Simulation summary

| formula | functional | remark | segregation energy of the defect from the IrAl lattice interior (negative = trapped at the boundary) [eV] |
|---|---|---|---|
| diffusion of the pair of substitutional Ti and a vacancy on Al sites along the Σ3 (111)[1-10] symmetric tilt grain boundary in CsCl-type IrAl | RPBE | not checked against measurements | 0.77 |